DFT results

## Ca3PtSn3Bi2 (#189)
HSE06 results
calculated band gap with SOC: 0.00 eV

## Eu2H2BrCl (P4mm)
r2SCAN results
magnetization: 1.37 T

## Sc2PtGa (P4/mmm)
r2SCAN results
shear modulus μ: 48.9 GPa
Young's modulus (Y): 128 GPa
Poisson ratio (ν): 0.31
density: 8.10 g cm⁻³
hydrostatic bulk modulus: 110 GPa
AU: 0.79

## ScS (#194)
r2SCAN results
bare Drude plasma energy: 3.95 eV
minimum unscreened ħω_p over polarizations: 3.49 eV
lowest plasmon frequency: 2.89 eV
above-plasmon transparency window width: 0.00 eV
plasmonic figure of merit −ε′/ε″ at 633 nm: 0.70
total solar absorptance of an opaque surface: 48 %

## AgIn(SeO4)2 (#148)
r²SCAN + SOC results
magnitude of the valence-band spin splitting: 0.00 meV
k-linear spin-splitting coefficient of the valence band: 0.00 eV Å
spin-orbit-induced spin splitting in the conduction band: 0.00 meV
spin-splitting parameter α of the conduction band: 0.00 eV Å

## CeNiUO6 (#163)
r²SCAN+U results
valence-band effective DOS at room temperature: 7.7e+20 cm⁻³
ΔE to next VB (same spin): 0.00 eV
energy separation between the spin-up and spin-down valence-band maxima: 0.22 eV

## LaCuGa2Al4 (#123)
r2SCAN results
NN Ga–Ga separation: 2.44 angstrom
Cu–Al nearest-neighbor distance: 2.53 angstrom
La–Ga nearest-neighbor distance: 3.27 angstrom

## Sc10C3Sb4 (#139)
r2SCAN results
worst-axis resistivity scaling figure of merit ρ0 × λ: 47.7 ×10⁻¹⁶ Ω m²

## KLiPdF5 (#15)
r²SCAN shifted to the HSE06 gap results
calculated absorption onset relative to the band gap: 0.09 eV
direct-transition absorption onset at α = 10 × 10⁴ cm⁻¹: 2.89 eV
absorption coefficient at 589 nm from direct transitions: 0.00 per μm
ideal PCE at 0.5 μm absorber thickness (direct transitions only): 9.2 %

## NaSrTiF6 (#19)
r²SCAN+U results
total magnetic moment per atom: 0.11 μ_B/atom

## BaPd4SbAs2 (#123)
r2SCAN results
DOS(EF): 0.47 per eV per atom

## Ca2Ag3Al5 (#115)
r2SCAN results
ε2 at 0.5 eV excluding the intraband (Drude) term: 70
ε2 at 0.75 eV excluding the intraband (Drude) term: 38
ε2 at 1 eV excluding the intraband (Drude) term: 25
ε2 at 1.25 eV excluding the intraband (Drude) term: 16
ε2 at 1.5 eV excluding the intraband (Drude) term: 15
ε2 at 2 eV excluding the intraband (Drude) term: 26

## Mg4RhPt2Au (#166)
r2SCAN results
real part of the dielectric constant at a wavelength of 633 nm: -9.1
Im(ε) at 633 nm: 15

## Y6HfS8 (#225)
r2SCAN results
absorption cross section per particle volume (C_abs/V) for a small sphere immersed in water, 400 to 700 nm: 47 μm²/μm³
absorption cross section per particle volume (C_abs/V) for a small sphere immersed in water, 700 to 1350 nm: 7.7 μm²/μm³

## HfS (P63/mmc)
r2SCAN results
bare Drude plasma energy: 3.92 eV
lowest plasmon frequency: 21.33 eV
total solar absorptance of an opaque surface: 45 %
luminous transmittance T_lum for a 10 nm thin film: 27 %
energy width ΔE of the hyperbolic window: 0.00 eV
interband ε2 averaged over 800–2500 nm: 31

## CrTa2O6 (C2/m)
r²SCAN+U results
hole effective mass along [010]: 9.4 m_e